Simulation summary

r²SCAN+D3(BJ) predicts that Sb_{Te} (site 1 of 2) in SnHf4Se8Te2 in No. 156 (sublattice concentration 1/6) has an electronic density of states near the Fermi level (within about 0.4 eV) of 0.135 states/eV per atom.
vdW-DF2 predicts that neutral H_{i} in BiFeBa2O6 in No. 139 (30 atoms per supercell, pure elements as reference) (remark: not the ground state; doubtful: it includes the strain energy of another functional's geometry) has a defect formation enthalpy ΔHf of 0.2 eV.
r²SCAN+rVV10 gives the (11-20) ZnCaSi surface in No. 194 (film 8.4 angstroms in thickness) an ionization potential of 3.8 eV.
BEEF-vdW predicts that CoUP2 in No. 129 has an electronic density of states near the Fermi level (within about 0.2 eV) of 1.279 states/eV per atom, a spin polarisation in the vicinity of the Fermi level of 48.80 % and a largest local spin magnetic moment μ_spin of 1.609 μ_B.
DFT-PBEsol gives the (101) Co2CaSb2 surface in No. 139 (film 11.8 angstroms in thickness) (remark: doubtful) a γ_surf of 1.1 J m⁻².
HISS predicts that the (10-10) D019 Ir3W surface (film 19.0 angstroms in thickness) (remark: doubtful: it includes the strain energy of another functional's geometry) has a γ_surf of 3.5 J m⁻².
WC predicts that HfGe2 in No. 153 has an electronic density of states near the Fermi level (within about 0.4 eV) of 0.369 states/eV per atom.
optB88-vdW gives the (010) ordered Hf0.5Zr1.5S3 surface in No. 12 (film 21.3 angstroms in thickness) an electronic density of states near the Fermi level (within about 0.2 eV) of 0.364 states/eV per atom.
PET-OMAD-S (machine-learned potential) predicts that Ca2CdAsSb in Cmc21 has a volume per atom of 27 Å3/atom.
DFT-r2SCAN predicts that a neutral Ru-on-Ag antisite (next to 8 Ag and 4 Ru) in VRuAg2 in P4/nmm (32-atom cell) has a mean radial displacement of the defect's first coordination shell (positive outward) of -0.050 Å and a largest atomic shift in the host crystal of 0.097 Å.
DFT-r2SCAN predicts that Mg3La2Zn3 in R3m has a formation energy from the elements of -0.3 eV per atom.
MS-PBEl predicts that the (10-11) surface of 4H-Ag in P63/mmc (6.6 Å film) has a vacuum work function of 4.3 eV. Experiment gives Ag (Fm-3m) a work function of 4.64 eV.